DFT results

Our DFT code (PBE) gives Ag(100)|NiO|NiO|NiO at +1% strain a work function of 4.23 eV, an energy of ordering of 149 meV, a stress–thickness product σf·tf of 5.73 N/m and an ideal work of adhesion of 0.908 J/m^2.
VASP (RPBE) gives Pd3Rh-covered Rh(111) subjected to +2% strain at T = 200 °C a normalized first moment of the d-projected DOS of -1.97 eV, a minimum exchange energy with the second layer of 0.40 eV, an adsorption energy of CO of -1.66 eV, an adsorbate–substrate stretch frequency of on-top CO of 491 1/cm and a C–O stretching wavenumber of CO adsorbed at a top site of 2026 1/cm.
r²SCAN gives a H interstitial defect (H_i) in C1 Ru2 Si1 Y1 (Cmcm) a binding energy Eb of one inserted H atom of -0.28 eV, an effective volume of one added hydrogen atom of 2.2 Å³ and a ΔM_tot of the cell on adding one H atom of 0.00 μ_B.
VASP (PBEsol with hybrid band edges) gives Li-doped CuGaSe2 (10^15 cm⁻³) grown at 350 °C with an anion share of 1 and a Cu share of 1 a log10 of the hole concentration in cm⁻³ of 16.40, a log10 of the compensating charge concentration in cm⁻³ of 18.75 and a supersaturation (μ − μ_sat) of -0.823 eV.
Our DFT code (PBEsol) predicts that HfO2: polar orthorhombic HfO2 with 1 N, 1 Zr and 1 H added, and 1 Hf and 1 O removed, structure f69aa9 has an E − E_initial of -0.34 eV.
r²SCAN predicts that the (101) surface of B19 WIr (Pmma) has a vacuum work function of 4.60 eV.
r2SCAN+rVV10 predicts that ZnSO4·H2O (C2/c) has a D_calc of 3.44 g/cm^3, an energy relative to competing phases of -25 meV/atom and an atomisation energy per atom of 4.10 eV/atom. Experiment gives it a density of 3.195 g/cm³ (monoclinic).
Our DFT code (r2SCAN) gives Mg-doped (10^18.5 cm⁻³) cubic GaN alloyed with 20% cubic AlN, grown at 700 °C under 10^−2 bar of hydrogen with an anion share of 1 and then annealed at 600 °C (remark: hydrogen from H2 or its compound with the anion, whichever gives it the lower chemical potential) a 300 K Fermi level of 0.130 eV.